diamond cubic Si (Fd-3m), vacancy complexed with a Li interstitial, charge +1, spin 1, about Cs symmetry by HSE => N↑ − N↓ summed over all Li atoms 0.32 electrons, N↑ − N↓ summed over all Si atoms 1.68 electrons